First-principles data

Within harmonic transition-state theory on RPBE//rev-vdW-DF2, the elementary step cyclo[CH(CH₂CH₃)CH₂CH₂CH₂CH₂CH₂]* → cyclo[C(CH₂CH₃)CH₂CH₂CH₂CH₂CH₂]* + H* on the Ru(0001) surface (remark: the reactant is unbound in this method, so this means little) is found to have a log10(k_f/s⁻¹) at 200 °C of 0.7, a log10(k_f/s⁻¹) at 300 °C of 2.9 and a log10(k_f/s⁻¹) at 400 °C of 4.4.
Within harmonic transition-state theory on rev-vdW-DF2, the reaction CH3* → CH2* + H* on Mo(111) (remark: this method missed its lab check on barriers) is found to have a log10(k_f/s⁻¹) at 200 °C of 6.7, a log10(k_f/s⁻¹) at 300 °C of 7.8, a log10(k_f/s⁻¹) at 400 °C of 8.6 and a log10 of the backward rate constant in site⁻¹ s⁻¹ at 300 °C and unit coverages of 5.9.